First-principles data

| crystal | system | theory | shortest Ru–Al bond length [Å] | Ru-Al bond length (max) [Å] | minimum Ru–Ru bond length [Å] | longest Ru-Ru bond distance [Å] | Ru–Ti(ads) bond length [Å] |
|---|---|---|---|---|---|---|---|
| clean (110)-oriented RuAl surface | surface Ru atom (bonded to 6 Al and 4 Ru, and to Ti of the adsorbate; 0.1 Å below the adsorbate-free surface's top heavy atom) beside intact adsorbed Ti(OMe)4, adsorbed at a surface density of 1.00 × 10¹⁴ per cm² | r2SCAN+rVV10 | 2.54 | 2.66 | 2.79 | 3.10 | 2.37 |